First-principles data

GaY₂Te (001) surface [Cmcm, orthorhombic], film 6.2 angstroms in thickness by DFT (PBEsol) → electron work function 3.11 eV
CaAs2 [Pnma], (010) surface, 5.7 Å film by DFT (PBEsol) (remark: doubtful) → electron work function 4.02 eV